r2SCAN predicts that Os at the Ga position (Os_Ga) in wurtzite GaN (net spin moment: 0 μB for charge +1, 1 μB for charge 0) (remark: one charge would lose its carrier to a band; this method missed its lab check) has a charge-state transition level (+/0) referenced to the VBM of 2.37 eV and a charge-state transition level (+/0) under the CBM of -0.01 eV.
LDA on r2SCAN+rVV10 geometries gives the 6-cation-layer free-standing (0001) slab of hexagonal wurtzite ZnO (P63mc) (2×2 periodicity, ion pairs adsorbed at 2 per 36 Å², NH2⁻ on the positive side and H⁺ on the negative side) (remark: not checked against measurements; rough, as the bare film leaves this phase) a ΔE per surface charge pair added by NH3 uptake, vs. the bare slab (negative if favorable) of -1.970 eV.